Calculated properties

Task: estimate the DFT (r2SCAN) result for Sr3Rh7P2 (space group R-3m) (remark: metallic, and in good metals electrons carry most of the heat).
Answer: bulk modulus divided by modulus of rigidity 2.23, compressional wave velocity 4.64 km s⁻¹, v_t 2.46 km s⁻¹, Debye-averaged speed of sound 2.75 km s⁻¹, characteristic Debye temperature Θ 312 K and minimum phonon thermal conductivity 0.77 W/m·K